First-principles data

formula, case, method, distance between the silver solute and its closest tungsten neighbor [Å], Bader partial charge of the Ag impurity atom [e], V_Voronoi of the Ag solute [Å3]
Ag at the Σ5 (210)[001] symmetric tilt grain boundary in bcc W, "most stable site, one solute atom per 0.90 nm²", r²SCAN, 2.90, -0.39, 19.4